Zr-Ta-Nb compound ZrTaNb2 (P4/mmm)
functional: DFT-PBEsol
mean density of states in a window of roughly ±0.4 eV centred on E_F: 1.470 states/eV per atom

scandium palladium aluminum silicide (Sc3Pd2Al3Si) (P31m), Ag substituting for Pd, 1 in 12
functional: DFT-r2SCAN
mean density of states in a window of roughly ±0.4 eV centred on E_F: 0.456 states/eV per atom